compound, symmetry, system, theory, remark, result
GeSi11, P3m1, -, LDA, doubtful: it includes the strain energy of another functional's geometry, enthalpy of formation 0.0 eV/atom
Ti3CN2, P-3m1, +1.5% isotropic strain within the (11-20) plane, PET-OMAD-S (machine-learned potential), -, energy difference ΔE with respect to the unstrained lattice 7.058 meV per atom; average in-plane stress (tensile positive) 7.696 GPa
GeZrO4, P21/c, -, GGA-PBEsol, doubtful: it includes the strain energy of another functional's geometry, enthalpy of formation -2.5 eV/atom
Sn3GeSi2N8, Pm, -, PET-MAD-S 1.6 (machine-learned potential), without LO-TO splitting, maximum zone-center phonon frequency (no LO-TO splitting) 907 1/cm